Simulation summary

Task: estimate the DFT (LDA) result for a (11-20)-oriented surface of FePd (R-3m, rhombohedral) (4.0-Å-thick slab).
Answer: net magnetic moment 1.67 μB per atom

Task: estimate the RPBE result for CoFe2Mn2NiPt2 (C2/m, monoclinic).
Answer: net magnetic moment 1.95 μB per atom

Task: estimate the SCAN result for pyrochroite H2MnO2 (P-3m1) (remark: not the ground state).
Answer: net magnetic moment 1.00 μB per atom

Q: What does revPBE give for CoMnNiPd (Pmm2, orthorhombic)?
A: The net magnetic moment is 1.58 μB per atom.